DFT results

crystal & case & functional & remark & result \\
\hline
α-cristobalite SiO$_{2}$(101) (4.9 single silanols/nm²) & ordered monolayer of the aminosilane C8H21NSi (O-H* + R-SiMe2(NMe2) → O-SiMe2R* + HNMe2, R = butyl), Γ = 2.45 molecules nm⁻², 2/cell & rev-vdW-DF2 & - & number of gauche defects in the chains 0 per cell; average number of bonds to the surface 1 per molecule; mean d(Si_mol–O_surf) 1.69 Å \\
unfunctionalized Cu$_{2}$O(111) & ordered monolayer of the phosphonic acid C10H6F17O3P (R-PO(OH)2 → RPO3H* + H*, R = 1H,1H,2H,2H-perfluorodecyl, H* on a surface anion), Γ = 3.23 molecules nm⁻², 1/cell & rev-vdW-DF2 & a non-stoichiometric surface may be more stable; includes a rearrangement of the surface & number of gauche defects in the chains 0 per cell; average number of bonds to the surface 1 per molecule; length of the bond between the molecule's oxygen atom and the surface copper atom 1.86 Å \\
pristine Ag(111) & ordered monolayer of the carboxylic acid C5H10O2 (R-COOH → RCOO* + ½ H2, R = butyl), Γ = 4.63 molecules nm⁻², 1/cell & rev-vdW-DF2 & - & number of gauche defects in the chains 0 per cell; average number of bonds to the surface 3 per molecule; mean d(O_mol–Ag_surf) 2.35 Å \\
bare wurtzite ZnO(10-10) & ordered monolayer of the phosphonic acid C4H11O3P (R-PO(OH)2 → RPO3H* + H*, R = butyl, H* on a surface anion), 3.98 molecules per nm², 2 per cell & rev-vdW-DF2 & a proton has passed between the heads, so the equation gives their average form & number of gauche defects in the chains 0 per cell; average number of bonds to the surface 1.5 per molecule; mean d(O_mol–Zn_surf) 1.93 Å \\
pristine Co(0001) & ordered monolayer of the thiol C4H10S (R-SH → RS* + ½ H2, R = butyl), Γ = 4.76 molecules nm⁻², 1/cell & rev-vdW-DF2 & - & number of gauche defects in the chains 0 per cell; average number of bonds to the surface 3 per molecule; mean d(S_mol–Co_surf) 2.26 Å \\
bare TiN(100) & ordered monolayer of the alkyne C14H26 (R-C≡CH → RCC* + ½ H2, R = dodecyl), 3.2 molecules per nm², 2 per cell & rev-vdW-DF2 & - & number of gauche defects in the chains 0 per cell; average number of bonds to the surface 3 per molecule; mean d(C_mol–Ti_surf) 2.46 Å \\
pristine Cu(100) & ordered monolayer of the carboxylic acid C12H24O2 (R-COOH → RCOO* + ½ H2, R = undecyl), Γ = 4.51 molecules nm⁻², 2/cell & rev-vdW-DF2 & - & number of gauche defects in the chains 0 per cell; average number of bonds to the surface 2.5 per molecule; mean d(O_mol–Cu_surf) 2.03 Å \\
ZrO$_{2}$($\bar{1}$11) (monoclinic, clean surface) & ordered monolayer of the sulfonic acid C12H26O3S (R-SO3H → RSO3* + H*, R = dodecyl, H* on a surface anion), Γ = 4.51 molecules nm⁻², 2/cell & rev-vdW-DF2 & - & number of gauche defects in the chains 0 per cell; average number of bonds to the surface 1.5 per molecule; mean d(O_mol–Zr_surf) 2.20 Å \\
pristine W(110) & ordered monolayer of the thiol C12H23F3S (R-SH → RS* + ½ H2, R = 12,12,12-trifluorododecyl), Γ = 4.04 molecules nm⁻², 2/cell & rev-vdW-DF2 & - & number of gauche defects in the chains 0 per cell; average number of bonds to the surface 3 per molecule; mean d(S_mol–W_surf) 2.44 Å \\
clean (0001) facet of α-phase Al$_{2}$O$_{3}$ & ordered monolayer of the carboxylic acid C12H24O2 (R-COOH → RCOO* + H*, R = undecyl, H* on a surface anion), Γ = 3.41 molecules nm⁻², 2/cell & rev-vdW-DF2 & - & number of gauche defects in the chains 0 per cell; average number of bonds to the surface 1.5 per molecule; mean d(O_mol–Al_surf) 1.84 Å \\
pristine Mo(110) & ordered monolayer of the sulfonic acid C12H26O3S (R-SO3H → RSO3* + ½ H2, R = dodecyl), Γ = 4.77 molecules nm⁻², 1/cell & rev-vdW-DF2 & - & number of gauche defects in the chains 0 per cell; average number of bonds to the surface 3 per molecule; mean d(O_mol–Mo_surf) 2.25 Å \\
HfO$_{2}$($\bar{1}$11) (monoclinic, clean surface) & ordered monolayer of the thiol C11H25NS (R-SH → RS* + H*, R = 11-aminoundecyl, H* on a surface anion), Γ = 4.58 molecules nm⁻², 2/cell & rev-vdW-DF2 & protons moved, so the layer isn't quite the equation's product & number of gauche defects in the chains 0 per cell; average number of bonds to the surface 1 per molecule; mean d(S_mol–Hf_surf) 2.75 Å \\
WO$_{3}$(001) (monoclinic, clean surface) & ordered monolayer of the carboxylic acid C9H18O2 (R-COOH → RCOO* + H*, R = octyl, H* on a surface anion), Γ = 1.84 molecules nm⁻², 1/cell & rev-vdW-DF2 & protons moved, so the layer isn't quite the equation's product & number of gauche defects in the chains 0 per cell; average number of bonds to the surface 1 per molecule; length of the bond between the molecule's oxygen atom and the surface tungsten atom 2.20 Å \\
anatase-type TiO$_{2}$ with a clean exposed (101) plane & ordered monolayer of the sulfonic acid C12H26O3S (R-SO3H → RSO3* + H*, R = dodecyl, H* on a surface anion), Γ = 3.45 molecules nm⁻², 2/cell & rev-vdW-DF2 & - & number of gauche defects in the chains 0 per cell; average number of bonds to the surface 1.5 per molecule; mean d(O_mol–Ti_surf) 2.06 Å \\
pristine Ru(0001) & ordered monolayer of the carboxylic acid C9H18O2 (R-COOH → RCOO* + ½ H2, R = octyl), Γ = 3.97 molecules nm⁻², 1/cell & rev-vdW-DF2 & - & number of gauche defects in the chains 0 per cell; average number of bonds to the surface 2 per molecule; mean d(O_mol–Ru_surf) 2.10 Å \\
pristine Ir(111) & ordered monolayer of the thiol C12H26S (R-SH → RS* + ½ H2, R = dodecyl), Γ = 4.49 molecules nm⁻², 2/cell & rev-vdW-DF2 & - & number of gauche defects in the chains 0 per cell; average number of bonds to the surface 2.5 per molecule; mean d(S_mol–Ir_surf) 2.47 Å \\
(2×1)-reconstructed Ge(100) surface with each dimer atom capped by a single H & ordered monolayer of the alkyne C10H18 (Ge-H* + R-C≡CH → Ge-CH=CHR*, R = octyl), Γ = 3.13 molecules nm⁻², 1/cell & rev-vdW-DF2 & - & number of gauche defects in the chains 0 per cell; average number of bonds to the surface 1 per molecule; length of the bond between the molecule's carbon atom and the surface germanium atom 1.96 Å \\
pristine Au(111) & ordered monolayer of the carboxylic acid C13H26O2 (R-COOH → RCOO* + ½ H2, R = dodecyl), Γ = 4.58 molecules nm⁻², 1/cell & rev-vdW-DF2 & without the herringbone reconstruction & number of gauche defects in the chains 0 per cell; average number of bonds to the surface 2 per molecule; mean d(O_mol–Au_surf) 2.24 Å \\